{"compound": "GaNiFeMn", "space_group": "F-43m", "system": "at 2.5 GPa", "method": "SCAN", "computed band gap [eV]": 0.00}
{"compound": "GaInSTe2", "space_group": "Cc", "method": "DFT (PBEsol)", "remark": "doubtful", "static permittivity": 13.4}